Calculated properties

CrNi7 (#225), Co substituting for Ni (Co_Ni) (next to 12 Ni), 1/28 substitution / r²SCAN / lattice constant a: 7.016 Å / average bond length at the dopant site (12 nearest neighbors): 2.476 Å / relative change in volume per atom: 0.019 %
Ta4ZnGaC2 (#187), (11-20) facet, 7.7 Å thick film / r²SCAN / mean distance to the closest neighbouring atom: 2.248 Å / distance between the top and bottom atomic planes of the slab: 6.175 Å / min. internuclear distance: 2.060 Å